PBEsol run on hydrogen atom occupying an interstitial hole at the (110) twin grain boundary in MnP-type NiSi, A = 0.68 nm² per solute (remark: not checked against measurements) finished: ΔE_seg for the preferred segregation site, vs an interstitial site in bulk NiSi (<0 = bound) = -0.05 eV